Calculated properties

Formula & Symmetry & Case & Theory & Result \\
\hline
O$_5$Ti$_4$ & I4/m, No. 87 & - & LAK & near-Fermi-level density of states (DOS, window half-width ≈ 0.4 eV) 0.509 states/eV per atom \\
Ca$_5$Ir$_3$O$_{12}$ & P-62m, No. 189 & Na-for-Ir substitution (Na$_\text{Ir}$), substitution level 1/6 & r²SCAN & near-Fermi-level density of states (DOS, window half-width ≈ 0.4 eV) 0.550 states/eV per atom \\
O$_6$PbReSrZn & I-4, No. 82 & - & WC & near-Fermi-level density of states (DOS, window half-width ≈ 0.4 eV) 0.421 states/eV per atom; spin polarization ratio near the Fermi energy 45.18 %; max. atomic spin moment m$_s$ 0.645 μ_B \\
Hf$_2$IrO$_8$W & Cmm2, No. 35 & neutral W-on-Hf antisite defect (W$_\text{Hf}$) (site 1 of 2), 24 atoms/cell & r²SCAN & near-Fermi-level density of states (DOS, window half-width ≈ 0.4 eV) 0.355 states/eV per atom \\